First-principles data

Formula; Symmetry; Case; Theory; Result
HfRuGe2; #55; -; DFT (r2SCAN); "density 10.95 g/cm³; energy above the convex hull of competing phases 35 meV/atom; cohesive energy E_c 5.68 eV atom⁻¹; N(E_F) 0.36 per eV per atom"
LiMn6Ge6; #191; elements: Ge and Mn; DFT (r2SCAN); ΔE for the lowest-energy Ge↔Mn site swap 2.11 eV
Sc3Ir4Zn; #123; (103) surface plane; DFT (r2SCAN); surface formation energy 2.2 J m-2
NbCoRu; #107; -; DFT (r2SCAN); "shear modulus G 93 GPa; Young's modulus E 244 GPa"